First-principles data

Compound, Symmetry, Case, Theory, Remark, Result
C6H4BO2Br, C2/c, -, r2SCAN+rVV10, -, net spin moment 0.0 μB/atom
HgCa4O5, C2/m, -, r2SCAN meta-GGA, -, formation energy per atom -2.6 eV/atom
Bi4As2Se3, P-3m1, -, optB86b-vdW, -, vacuum potential step across an isolated monolayer 0.00 eV
CoV8, R-3, -, r2SCAN meta-GGA, -, shear elastic modulus 44 GPa; modulus of elasticity 122 GPa
Li3BN2, I41/amd, -, AFQMC on cohesion (with the RPA's size correction), -, atomisation energy per atom calculated with AFQMC 4.405 eV/atom; relative correlation contribution to the cohesive energy 36 %
Ce2Rh4Pt2B, P4/mmm, (101) surface, r2SCAN meta-GGA, -, work function φ 3.6 eV
Ga10NiLa2, I4/mmm, -, r2SCAN meta-GGA, -, formation energy per atom -0.5 eV/atom
(HI)(I2), P-1, (1-20) surface, r2SCAN+rVV10, -, surface energy 0.2 J m-2
Zr15VO32, P1, -, r2SCAN+DMFT on the frontier bands at 600 K, -, instantaneous local magnetic moment along one axis from DMFT on the frontier bands 1 μ_B
Ca2SCl2, P-3m1, -, r2SCAN meta-GGA, -, crystallographic density D_x 2.30 g/cm3; decomposition energy (negative if stable) 13 meV per atom; cohesive energy 4.56 eV/atom
Ga3AlN4, Pm, -, r2SCAN meta-GGA, -, crystallographic density D_x 5.45 g/cm3; decomposition energy (negative if stable) 4 meV per atom; cohesive energy 4.80 eV/atom
half-Heusler MgLiP (311), -, -, r2SCAN meta-GGA, perhaps lowered by a distortion, surface energy 0.1 J m-2